r2SCAN+rVV10 predicts that a 4-atom Sb cluster on Ta(110) (lowest flat-lying form) has a shortest Sb-Sb internuclear distance in the cluster of 3.10 angstrom, a nearest-neighbour distance to surface Ta of 2.77 angstrom, a sum of the Bader charges of the cluster atoms of -2.00 e, a net spin magnetisation of the cluster by Hirshfeld partitioning of 0.0 μB and a cluster–support adhesion energy, E$_{adh}$ (gas-phase cluster fixed in the adsorbed geometry as reference, positive for binding) of 14.19 eV.
r2SCAN+rVV10 gives a cluster of 6 Sb atoms on the bare (0001) surface of α-Al$_{2}$O$_{3}$ (most stable three-dimensional or standing geometry) a shortest Sb-Sb internuclear distance in the cluster of 2.80 angstrom, a nearest-neighbour distance to surface O of 2.14 angstrom, a sum of the Bader charges of the cluster atoms of 0.02 e, a net spin magnetisation of the cluster by Hirshfeld partitioning of 0.0 μB and a cluster–support adhesion energy, E$_{adh}$ (gas-phase cluster fixed in the adsorbed geometry as reference, positive for binding) of 2.65 eV.